Computed values

1. Ta(110) (clean surface), ordered monolayer of the phosphonic acid C6H7O3P (R-PO(OH)2 → RPO3* + H2, R = phenyl), 5.21 molecules/nm², 2 per cell: rev-vdW-DF2 (remark: this kind of calculation missed its lab check; such tilts were far too large) mean tilt of the tails from the surface normal 10 degrees
2. WI<sub>2</sub>* → WI* + I* on W(110): harmonic transition-state theory on r²SCAN+rVV10//rev-vdW-DF2 (remark: the same calculation in rev-vdW-DF2 missed its lab check on barriers; a bond is so stretched that an adsorbate may be little more than its pieces; the barrier may be too low, as DFT didn't follow the whole path) log10 of the forward rate constant in s⁻¹ (200 °C) 10.3, log10 of the forward rate constant in s⁻¹ (300 °C) 10.6, log10 of the forward rate constant in s⁻¹ (400 °C) 10.8
3. amorphous InZnO_x (In/Zn = 2/1), Zn atom (neighbours O at 1.91, 2.03 and 2.05 Å; H at 1.67 Å; nearest metal Zn at 2.84 Å; 1.67 Å from the defect) at interstitial H (charge -1; as H on metal; nearest metals Zn at 1.7 Å, In at 2.1 Å, In at 3.0 Å, Zn at 3.3 Å and In at 3.9 Å): r²SCAN ΔSCF (remark: not checked against measurements; a learned potential made the glass; usually not the lowest form at this charge; without the cell's charged background, about 0.2 eV higher per unit of positive charge) core-level Zn 2p binding-energy shift (relative to its element's mean in the defect-free film) -0.05 eV
4. beta-Ga2O3 (space group C2/m), Li on Ga's site next to S on O's site, in its lowest form at each charge: DFT (r2SCAN) (remark: not checked against measurements) relaxation volume (charge -2, Fermi level at the valence band top) 11.1 Å³, relaxation volume (charge -2, Fermi level at the conduction band bottom) -3.3 Å³, slope of the formation energy with tensile biaxial strain in the (001) plane (charge -2, Fermi level at the valence band top) -128 meV/%, slope of the formation energy with tensile strain under uniaxial stress along [100] (charge -2, Fermi level at the valence band top) -9 meV/%
5. polar orthorhombic ZrO<sub>2</sub> (space group Pca2_1) with 3.12% of the cations replaced by Al and 1.56% of the anions replaced by H, σ = 0, Zr<sub>31</sub>AlO<sub>63</sub>H SQS (one configuration), monodomain, direction 1 = longest axis, direction 3 = +P defined from the fluorite structure: r²SCAN+rVV10 (remark: not checked against measurements) piezoelectric constant d33 -3.1 pm/V, piezoelectric constant d31 -2.8 pm/V, piezoelectric constant d32 -3.1 pm/V, piezoelectric constant d15 -3.3 pm/V, piezoelectric constant d24 8.6 pm/V, piezoelectric constant d33,f of a clamped film (along c) -4.97 pm/V
6. reaction Co(tmeda)Cl2(g) + H2O2(g) → Co(s) + tmeda(g) + O2(g) + 2 HCl(g), tmeda: tetramethylethylenediamine: rev-vdW-DF2 (remark: this method missed its lab check, putting depositions too far uphill) electronic reaction energy 2.01 eV, reaction free energy with each gas at 1 bar (200 °C) 0.43 eV, reaction free energy with each gas at 1 bar (300 °C) 0.16 eV, reaction free energy with each gas at 1 bar (400 °C) -0.10 eV
7. an extra Ru atom in amorphous Ge2As3Se5, charge -1, mean over cells' lowest sites: DFT (r2SCAN) (remark: this method missed its lab check; a learned potential made the glass; the guest binds to a flaw of the glass in some cells) distance from Ru to its nearest atom 2.41 Å
8. hydrogen interstitial (H_i) in a-In-Hf-Zn-O with In:Hf:Zn = 3:1:2, averaged over sites: HSE06 + transition-state theory with r²SCAN prefactors (remark: a learned potential made the glass; not checked against measurements; in r2SCAN it would probably ionise first at some sites) log10 of the lowest-barrier hop's rate per second (charge -1, from H on metal to a hydroxyl, at 100 °C) -0.2, log10 of the lowest-barrier hop's rate per second (charge -1, from H on metal to a hydroxyl, at 250 °C) 3.6, log10 of the lowest-barrier hop's rate per second (charge -1, from H on metal to a hydroxyl, at 400 °C) 5.7
9. hexagonal GaN, complex of manganese on the gallium site and oxygen on the nitrogen site, charge 0, spin 5/2, about Cs symmetry, nucleus: Ga with 4 N at 1.91 to 1.97 Å, 3.19 Å from the atom with the most spin, mean of 2 alike: DD-PBE0 on HSE06 geometries quadrupole coupling eQVzz/h of ⁶⁹Ga -8.30 MHz, net spin on the atom (in its Voronoi cell) 0.008 electrons
10. α-cristobalite SiO<sub>2</sub>(101) with OSiMe3 and OH coverages of 2.4 and 2.4 nm⁻², C atom (in C5H5F3O2; bonded to H and 2 C) of reacted trifluoroacetylacetone (enol) (turned into C6H8F3O2 (with CH3 from the slab, on Si)), surface concentration Γ = 0.61 nm⁻²: HSE06 ΔSCF on r²SCAN+rVV10 geometries (remark: not checked against measurements; one of several forms of this termination; other products may be lower) core-level C 1s binding-energy shift (relative to C bonded to H and 2 C in gaseous Htfac) -1.91 eV
11. SiF4 adsorbed on Si/Ti-terminated C54-TiSi2(131) (axes a < b < c): detailed balance with unit sticking on rev-vdW-DF2 (remark: this method missed its lab check on binding energies) log10 of the desorption rate constant in s⁻¹ (200 °C) 10.3, log10 of the desorption rate constant in s⁻¹ (300 °C) 11.1, log10 of the desorption rate constant in s⁻¹ (400 °C) 11.6
12. alpha-Al<sub>2</sub>O<sub>3</sub>, osmium on the aluminum site, charge +2, spin 3/2, about C3 symmetry, nucleus: O with 3 Al at 1.92 to 2.11 Å and 1 Os at 1.96 Å, 1.96 Å from the atom with the most spin, mean of 3 alike: r²SCAN on HSE06 geometries net spin on the atom (in its Voronoi cell) 0.099 electrons
13. gas-phase reaction AlHCl<sub>2</sub> + H<sub>2</sub> → AlH<sub>2</sub>Cl + HCl: PW6B95-D3(BJ)//ωB97X-D3(BJ) reaction enthalpy at 298 K 146.8 kJ/mol
14. ordered Hf<sub>0.5</sub>Zr<sub>0.5</sub>O<sub>2</sub> (space group Pc), complex of tungsten on the hafnium site and an oxygen interstitial, polar orthorhombic phase, Hf and Zr in alternate (001) planes, charge -2, spin 1, about C1 symmetry, nucleus: O with 1 W at 2.08 Å, 2 Zr at 2.13 to 2.30 Å and 1 Hf at 2.24 Å, 2.08 Å from the atom with the most spin: hybrid DFT (HSE06) isotropic ¹⁷O hyperfine coupling a -0.27 MHz, axial ¹⁷O hyperfine coupling b (A∥ = a + 2b) 2.70 MHz, quadrupole coupling eQVzz/h of ¹⁷O -2.71 MHz, field-gradient asymmetry η 0.41, net spin on the atom (in its Voronoi cell) 0.062 electrons, net p spin on the atom (in its PAW sphere) 0.016 electrons
15. interstitial P in the subsurface region of the Mo/Si-terminated tetragonal MoSi<sub>2</sub>(110) surface, P: 1.9 at./nm², strongest-binding site 2.15–4.3 Å deep: RPBE on rescaled rev-vdW-DF2 geometries (remark: the same calculation in rev-vdW-DF2 missed its lab check on pure metals; metastable, as a structure with a displaced host atom lies over 1 eV lower) absorption energy (P taken from gaseous PH3 minus 3/2 H2, negative if exothermic) 5.42 eV, energy relative to P on the surface 6.77 eV
16. aqueous-phase reaction of H2O with Ge(GeH<sub>3</sub>)(OH)F-GeH<sub>3</sub> (Ge cluster model) that breaks the Ge-Ge bond, microsolvated by 3 additional waters, in pure water, associative channel: r²SCAN-D4/SMD//B3LYP-D4 (remark: this method missed its lab check; ωB97M-V's barriers for Ge and SiGe are far above those from measured etch rates) Gibbs energy barrier at 25 °C (largest rise from the reactants or any minimum reached first) 127.0 kJ/mol, log10 of the Eyring rate per bond in s⁻¹ (25 °C, in pure water) -9.4
17. bare (10-10) surface of wurtzite ZnO, etch step (*Br)2(*O)2(*OH)Zn → the surface without it + ZnBr2(g) (ZnBr2 leaving; once the site has reacted with 2 HBr), cell area 1.34 nm²: rev-vdW-DF2//r²SCAN+rVV10 (remark: not checked against measurements) reaction energy (to the separated products) 2.58 eV, desorption energy of the gaseous product 2.45 eV
18. reaction Ti(N(CH3)2)3(Cp)* → Ti(CH3NCH2)(N(CH3)2)2(Cp)* + H* on N/Ti-terminated TiN(100): RPBE//rev-vdW-DF2 (remark: this method puts whole depositions too far uphill) reaction energy (each species adsorbed separately) 0.05 eV
19. CdI2-type HfS<sub>2</sub>, barium on the hafnium site: r²SCAN+rVV10 distance from the Ba atom to its nearest neighbour, S (charge +2) 3.08 Å, displacement of the Ba atom from the lattice site (charge +2) 1.96 Å, distance from the Ba atom to its nearest neighbour, S (charge 0) 2.88 Å, displacement of the Ba atom from the lattice site (charge 0) 1.78 Å, distance from the Ba atom to its nearest neighbour, S (charge -1) 2.79 Å, displacement of the Ba atom from the lattice site (charge -1) 1.50 Å
20. Si0.5Ge0.5(100)-(2×1), with one H on each dimer atom, then modified (added O: 0.8 per nm²), recoil ejection of SiH from the surface, kick along the outward normal to the group SiH as a whole, which has 1 Si-Si, 1 Si-Ge and 1 Si-O bonds to the surface and whose Si lies 1.38 Å below the highest atom, 1.22 nm² cell at 0 K: DFT (r2SCAN) length of its Si-Si bond to the surface (before the kick) 2.34 Å, length of its Si-Ge bond to the surface (before the kick) 2.45 Å, length of its Si-O bond to the surface (before the kick) 1.65 Å, Si-H bond length within the group (before the kick) 1.49 Å, total Bader charge of the group (before the kick) 0.92 e, mean Bader charge of the O bonded to it (before the kick) -1.64 e
21. diamond cubic Si (space group Fd-3m), complex of bismuth at a substitutional site and a nitrogen interstitial defect, charge +1, spin 1/2, about Cs symmetry, nucleus: Si with 1 N at 1.73 Å and 3 Si at 2.30 to 2.56 Å, with the most spin: PBEsol on HSE06 geometries (remark: sensitive to the k-mesh) net spin on the atom (in its Voronoi cell) 0.198 electrons
22. initially clean Ru(10-10) surface with O at a coverage of 1.1 × 10¹⁴ cm⁻², recoil ejection of O from the surface, O knocked outward at 0° to the surface normal, no atom higher, 3 O-Ru bonds to the substrate, 0.92 nm² supercell at 0 K: r²SCAN molecular dynamics (remark: this method missed its lab check on differences between elements' cohesive energies; r2SCAN probably overstates the slab's magnetism) threshold recoil energy 6.10 eV, ratio of the threshold recoil energy to the frozen-atom removal energy 1.07
23. Se-doped GaP (F-43m, 7.7×10²⁰ cm⁻³, 3.12% of P sites substituted), neutral dopants in a periodic supercell, undoped r2SCAN lattice parameters, without SOC: TASK on r²SCAN geometries (remark: not checked against measurements; the sampled k-points may miss some valleys) Fermi level above the conduction band edge (undoped host with as many electrons in jellium) 0.225 eV
24. a-In-Ge-O (In:Ge = 5:1) containing an H_i defect, Δμ = 0 relative to ½H<sub>2</sub>, E<sub>F</sub> = CBM, sample 6 with 155 atoms: DD-PBE0 (remark: a learned potential made the glass; not checked against measurements; includes a lasting rearrangement of the glass) formation energy at the most stable site (charge -1, as a hydroxyl beside two trapped electrons) 0.40 eV